Calculated properties

When the (10-10) surface of BaIrAl9 (P63/mmc) (ending in half a plane of Ba over Al) is calculated with r2SCAN, the specific surface energy is 0.96 J m⁻². We ran r2SCAN+rVV10 on the PdK2P2 (110) surface (Cmcm) (outermost layer K, subsurface P) and found that its specific surface energy is 0.38 J m⁻². We ran r2SCAN on the PdNiGe (100) surface (P4/nmm) (outermost layer PdNiGe, subsurface PdNiGe) and found that its specific surface energy is 1.65 J m⁻². We ran r2SCAN on the SrCaCuP2O8 (001) surface (P-1) (outermost layer Sr, subsurface 2 O) and found that its specific surface energy is 0.70 J m⁻².